Calculated properties

Crystal & Space group & Theory & Remark & Formation energy [eV/atom] \\
\hline
orthorhombic Ca-Ir-Ag compound Ca6IrAg5 & Cmmm & MACE-MPA-0 (machine-learned potential) & - & -0.33 \\
orthorhombic ordered InAs0.2Sb0.8 & Imm2 & r2SCAN & - & -0.26 \\
orthorhombic Mg-La-Y-Ag compound Mg3LaY2Ag3 & Amm2 & WC & doubtful: it includes the strain energy of another functional's geometry & -0.29 \\
orthorhombic barium calcium zinc arsenide (BaCaZnAs2) & Cmc2_1 & PET-OMat-S (machine-learned potential) & - & -0.99 \\